Within r²SCAN+SOC, the (110) TaZrHf2Si2 surface in Fmm2, orthorhombic (8.9 Å film) (remark: doubtful: it includes the strain energy of another functional's geometry) is found to have a surface energy of 2.43 J/m².
Within PBEsol, the (100) VAgK2Se4 surface in Fddd, orthorhombic (4.4 Å film) is found to have a surface energy of 0.79 J/m².
Within HSE06, the (10-10) BiCuYb surface in P6_3mc, hexagonal (4.0 Å film) (remark: doubtful: it includes the strain energy of another functional's geometry) is found to have a surface energy of 0.73 J/m².
the (110) RhSc4Mg3 surface in P4/mmm, tetragonal (6.9 Å film) was studied in r²SCAN, where its surface energy equals 1.18 J/m².
Within PBEsol+D3(BJ), the (100) SrRbCl2Br surface in P4/mbm, tetragonal (11.4 Å film) (remark: doubtful: it includes the strain energy of another functional's geometry) is found to have a surface energy of 0.35 J/m².
Within MS1, the (001) Ni4S surface in P-42_1c, tetragonal (5.0 Å film) (remark: doubtful: it includes the strain energy of another functional's geometry) is found to have a surface energy of 1.29 J/m².
the (10-10) NiIr surface in R-3m, rhombohedral (4.6 Å film) was studied in vdW-DF (remark: doubtful: it includes the strain energy of another functional's geometry), where its surface energy equals 2.66 J/m².
Within r²SCAN+rVV10, the (110) NiIr3 surface in P4/mmm, tetragonal (7.6 Å film) is found to have a surface energy of 3.56 J/m².
Within HISS, the (100) Pt6IrFe surface in I4/mmm, tetragonal (3.9 Å film) (remark: doubtful: it includes the strain energy of another functional's geometry) is found to have a surface energy of 2.43 J/m².
Within TM, the (001) Pd2Pt3Fe4 surface in C2/m, monoclinic (15.3 Å film) (remark: doubtful: it includes the strain energy of another functional's geometry) is found to have a surface energy of 2.64 J/m².
the (110) Pd3Co surface in P4/mmm, tetragonal (5.7 Å film) was studied in HSE06 (remark: doubtful: it includes the strain energy of another functional's geometry), where its surface energy equals 1.54 J/m².
The (100) surface of LaRhPdGa2 in P4/nmm (8.7 Å film) was studied in vdW-DF3-opt2 (remark: doubtful: it includes the strain energy of another functional's geometry), where its surface energy equals 1.40 J/m².